Calculated properties

Formula, Symmetry, Method, Result
Hf-Ti-Al compound HfTiAl, #164, r²SCAN, volume 18.4 Å³/atom
Zr5CSb3, #193, GGA-PBEsol, phonon-limited resistivity at 300 K 122.8 μΩ cm